Calculated properties

Within TPSS, Ti2Zr2CN3 (space group R-3m) (remark: doubtful: it includes the strain energy of another functional's geometry) is found to have a formation energy of -1.62 eV per atom.

Within LDA, Al2ScYN4 (space group P2/m) is found to have a hole mass (harmonic mean over directions) of 0.472 m_e, a shear modulus (Hill average) of 137.0 GPa and a Young's modulus (Hill average) of 342.0 GPa.

In experiments on SnO (tetragonal, P4/nmm), the density is 6.446 g/cm³. Within rVV10, tin monoxide (SnO) (space group F-43m) is found to have a density of 5.394 g/cm³, a mean distance to the nearest neighbour of 2.379 Å, a lattice constant a of 5.494 Å and a shortest distance from Sn to another atom of 2.379 Å.

yttrium oxyselenide (Y2O2Se) (space group I4/mmm) (under 1.5 GPa pressure) was studied in PBEsol, where its lattice constant a equals 3.771 Å, its lattice constant c equals 11.87 Å, its density equals 5.683 g/cm³, its mean distance to the nearest neighbour equals 2.404 Å, its shortest distance from Se to its first shell of neighbours equals 3.242 Å and its longest distance from Se to its first shell of neighbours equals 4.089 Å.